First-principles data

crystal & system & functional & remark & IR intensity per cell with the field normal to the surface [km/mol] \\
\hline
α-cristobalite SiO$_2$(101) surface with 4.9 single silanol groups per nm² & band of the bend of OH bonded to Si (2 modes per cell) at the reacting site before the step O-HfI3* + H2S → O-HfI2(SH)* + HI (earlier: HfI4 binds at O-H and loses I as HI), supercell cross-section 1.6 nm² & rev-vdW-DF2 & not checked against measurements & 110 \\